Calculated properties

With PET-MAD-S 1.6 (machine-learned potential), we obtain for rhombohedral InGa4PAs4 (space group #160) (pressurized to 2 GPa) an atomic volume of 22.7 Å³/atom. With PBEsol, we obtain for monoclinic ScGaAl2N4 (space group #10) a reciprocal of the direction-averaged inverse hole effective mass of 0.522 m₀, a VRH shear modulus G of 167.6 GPa, an aggregate Young's modulus Y (VRH) of 407.2 GPa, a Poisson's ratio (Hill) of 0.215 and a longitudinal sound velocity v_l (polycrystalline) of 9.593 km s⁻¹. Calculations on tetragonal Co4Si (space group #87) (under uniaxial strain of -1% in the [001] direction) with PBEsol yield an atomic volume of 10.3 Å³/atom. With PBEsol, we obtain for Cu2HgIn2S5 (space group Cm) a VRH shear modulus G of 23.82 GPa, an aggregate Young's modulus Y (VRH) of 64.36 GPa, a Poisson's ratio (Hill) of 0.351, a longitudinal sound velocity v_l (polycrystalline) of 4.335 km s⁻¹, a transverse elastic wave velocity in the polycrystal of 2.079 km s⁻¹ and a Debye temperature from elastic constants of 249.8 K. With revTPSS, we obtain for tetragonal GaAlN2 (space group #129) (-0.8% equibiaxial strain in (001)) a ΔE vs. the undeformed cell of 1.881 meV atom⁻¹ and a mean in-plane normal stress in the tension-positive convention of -3.571 GPa. Calculations on Ca2RhSi (space group Amm2) with rev-vdW-DF2 yield a computed band gap of 0.00 eV. Calculations on Cs3Ag3Sb2 (space group R-3m) with OFR2 yield an atomic volume of 36.0 Å³/atom. With PET-MAD-S 1.6 (machine-learned potential), we obtain for trigonal RbCsPtC2 (space group #156) a bulk modulus K of 39 GPa. Calculations on monoclinic MgNi2O3 (space group #12) with PBEsol yield a magnetic moment per atom of 0.00 μ_B/atom. With PBEsol, we obtain for tetragonal ZrTiPd (space group #129) a bulk modulus K of 143 GPa. Calculations on HfZrCuZn (space group P4mm) with r2SCAN+SOC yield an average DOS within approximately ±0.2 eV of the Fermi level of 0.965 states/eV per atom and an average Fermi velocity of 2.311 10⁵ m/s. Calculations on cubic V3W5 (space group #229) with optB86b-vdW yield a computed band gap of 0.00 eV. With SOGGA11, we obtain for tetragonal Ag2ZnSn (space group #119) a ΔH_f of -0.02 eV atom⁻¹. With DD-r2SCANH, we obtain for orthorhombic CdSiAsP (space group #24) (lattice parameters set to ZnSiAsP values) a computed band gap of 2.00 eV. Calculations on cubic Ba2LuPO6 (space group #225) with vdW-DF2 (remark: doubtful) yield a reciprocal of the direction-averaged inverse hole effective mass of 1.796 m₀. Calculations on rhombohedral Sr4N2HBr (space group #166) with TPSS yield an atomic volume of 22.3 Å³/atom.